Simulation summary

Ge3Si in P3m1 was studied in PBEsol, where its E_f equals 0.02 eV atom⁻¹.